Computed values

monoclinic ordered Ge₀.₂₅Si₀.₇₅O₂ (C2/m, no. 12)
functional: GGA-PBEsol
electron effective mass: 0.44 m_e

rhombohedral Na1 O3 P1 (R3̄c, no. 167)
functional: DFT-LDA
electron effective mass: 1.06 m_e

In4AlP4As (Imm2)
functional: GGA-PBEsol
electron effective mass: 0.07 m_e

Sn2Ge2SeTe3 (Pm)
functional: GLLB-SC
electron effective mass: 0.21 m_e

GeSi2N4 (Imma), +1.6% biaxial strain in the (001) plane, other dimensions held
functional: GFN1-xTB (tight binding)
electron effective mass: 0.36 m_e

triclinic ordered Sn₀.₅Ge₀.₅S₁.₅Se₀.₅ (P1, no. 1), +3% biaxial strain in the (001) plane, other dimensions held
functional: rSCAN
electron effective mass: 0.42 m_e

triclinic ordered W₀.₅Mo₀.₅Te₀.₅Se₁.₅ (P1, no. 1)
functional: rVV10
remark: doubtful: it relaxed to a cell whose proportions differ from the given one's by over 8%
electron effective mass: 0.58 m_e

trigonal C1 O1 Sr1 Zr1 (P3m1, no. 156)
functional: GGA-PBEsol
remark: doubtful
electron effective mass: 0.46 m_e

orthorhombic ordered CdSe₀.₅S₀.₂₅Te₀.₂₅ (Pmm2, no. 25), +3% uniaxial strain along [100], other dimensions held
functional: r2SCAN+D3(BJ)
electron effective mass: 0.10 m_e

orthorhombic Ge2 O6 Zr1 (C222, no. 21)
functional: GGA-PBE
electron effective mass: 0.88 m_e

monoclinic ordered Sn₀.₂₅Ge₀.₂₅Si₀.₅O₂ (C2, no. 5)
functional: GGA-PBEsol
electron effective mass: 0.58 m_e

rhombohedral Ca1 Mn1 S2 (R3m, no. 160)
functional: DFT-LDA
remark: not the ground state; doubtful
electron effective mass: 3.37 m_e

orthorhombic Hf1 S4 Sn1 (Pmmn, no. 59)
functional: GGA-PBE
electron effective mass: 0.28 m_e

LaBi2O4Cl (P4/mmm), +1.5% shear strain between [110] and [001]
functional: GGA-PBEsol
electron effective mass: 0.27 m_e

tetragonal ordered Rb₀.₅Na₀.₅PbCl₃ (P4/mmm, no. 123), at 3 GPa
functional: PBE+D3
electron effective mass: 0.26 m_e

Ca5ZnO6 (P-6m2)
functional: GGA-PBE
electron effective mass: 0.50 m_e

tetragonal Li2 S4 Sn1 Sr1 (I4̄2m, no. 121)
functional: GGA-PBE
remark: doubtful
electron effective mass: 0.49 m_e

monoclinic ordered Sc₀.₇₅Al₀.₂₅N (C2/m, no. 12)
functional: GLLB-SC
electron effective mass: 0.38 m_e

monoclinic Al12 As1 Bi1 P6 Sb4 (Cm, no. 8)
functional: GGA-PBEsol
remark: doubtful
electron effective mass: 0.33 m_e

trigonal Cl1 I2 K3 (P3̄m1, no. 164)
functional: LAK
electron effective mass: 0.39 m_e

cubic SrHfO3 (Pm-3m)
functional: DFT-LDA
electron effective mass: 0.46 m_e

MgZnSSe (P3m1), at 1.5 GPa
functional: r²SCAN
electron effective mass: 0.21 m_e

CaTiO3 (Pm-3m), on the lattice of CaSnO3
functional: r²SCAN
electron effective mass: 0.69 m_e

orthorhombic ordered W₀.₇₅Mo₀.₂₅S₂ (Imm2, no. 44)
functional: optB88-vdW
remark: doubtful
electron effective mass: 0.63 m_e

trigonal ordered InSe₀.₂₅S₀.₇₅ (P3m1, no. 156)
functional: r²SCAN
electron effective mass: 0.15 m_e

orthorhombic O6 Pb1 Sc2 Ti1 (Pmn2₁, no. 31)
functional: GGA-PBE
electron effective mass: 2.19 m_e

monoclinic F2 Ge2 O1 (C2/m, no. 12)
functional: DFT-LDA
electron effective mass: 1.41 m_e

trigonal Hf1 Se4 Sn1 (P3̄m1, no. 164)
functional: r2SCAN+rVV10
electron effective mass: 0.37 m_e

rhombohedral Ga2 In1 O6 Sc1 (R3, no. 146)
functional: r²SCAN
electron effective mass: 0.31 m_e

rhombohedral F4 Li1 Sc1 (R3̄m, no. 166), +1.5% shear strain between [0001] and [1-100]
functional: GGA-PBEsol
remark: doubtful
electron effective mass: 7.79 m_e

chalcopyrite NaPN2 (I-42d), -2.4% biaxial strain in the (001) plane
functional: GGA-PBE
electron effective mass: 0.76 m_e

orthorhombic ordered BaZr₀.₅Ti₀.₅O₃ (Pmm2, no. 25)
functional: GLLB-SC
remark: doubtful: the result may have an error that comes from the set-up or the analysis
electron effective mass: 1.42 m_e